Calculated properties

## Ga2AlPAs2 (I-4m2)
GFN1-xTB (tight binding) results
remark: without LO-TO splitting
highest zone-center phonon: 352 cm⁻¹